First-principles data

When the band of the bend of SiH bonded to three Si (mixed with the symmetric Si-C stretch of CH3 bonded to Si; 2 modes per cell) at the reacting site after the step Si-H* + SiMe3Cl → Si-SiMe3* + HCl on dimerized Si(100) slab (2×1 reconstruction, one terminal H per dimer atom) (1.2 nm² surface cell) is calculated with r2SCAN+rVV10 (remark: the product may have lower forms), the weight of the assigned motion in the band is 75 %. We ran r2SCAN+rVV10 on the band of the bend of OH bonded to Si (mixed with the motion of the slab's own bonds; the lower in wavenumber of 2 such; one mode per cell) at the reacting site after the step O-SiMe3* + ZnEt2 → O-ZnEt* + SiMe3Et (earlier: SiMe3(NMe2) binds at O-H and loses NMe2 as HNMe2) on (101) surface of α-cristobalite SiO$_{2}$ with 4.9 Q³ silanols/nm² (1.6 nm² surface cell) (remark: the product may have lower forms; less sure, as it couples to atoms that were held) and found that its weight of the assigned motion in the band is 64 %. When the band of the bend of CH bonded to two C and Mo (mixed with the in-plane vibration of H bonded to three Mo; the 2nd highest in wavenumber of 3 such; one mode per cell) at the reacting site after the step C5H5* → C5H4* + H* (earlier: Cp is adsorbed alone) on bare Mo(110) (1.1 nm² cell) is calculated with r2SCAN+rVV10 (remark: the product may have lower forms), the weight of the assigned motion in the band is 37 %. When the band of the bend of CH bonded to two C and Ru (mixed with the C-C stretch of CH2 bonded to two C; the 4th highest in wavenumber of 7 such; one mode per cell) at the reacting site after the step Ru(chd)(CO)3 → Ru(chd)(CO)2* + CO (chd = 1,3-cyclohexadiene) on (0001)-oriented β-Si$_{3}$N$_{4}$ with 6.0 NH$_{2}$ and 6.0 NH surface species per nm² (1.5 nm² surface cell) is calculated with r2SCAN+rVV10 (remark: the product may have lower forms), the weight of the assigned motion in the band is 53 %. When the band of the bend of CH bonded to two C and Ru (mixed with the bend of CH bonded to two C and Ir; the 3rd highest in wavenumber of 6 such; 3 modes per cell) at the reacting site after the step RuCp2 → Ru(C5H5)* + C5H5* on Ir(111), with a quarter layer of O in fcc hollows (2×2) (1.0 nm² cell) is calculated with r2SCAN+rVV10 (remark: the product may have lower forms), the weight of the assigned motion in the band is 53 %.